AlBN$_{2}$ [P$\bar{4}$m2, tetragonal]; DFT-r2SCAN; computed direct gap E$_{g}$,dir: 3.691 eV